First-principles data

Compound  Case  Theory  O 2p share of the orbital emptied by vertical ionization [%]  Root-mean-square radius of the orbital emptied by vertical ionization [Å]
gaseous MeSO3H  name: methanesulfonic acid  ωB97M-V//ωB97X-D3(BJ)  93  1.6
gaseous Sc(OH)3  name: trihydroxoscandium  ωB97M-V//ωB97X-D3(BJ)  99  2.1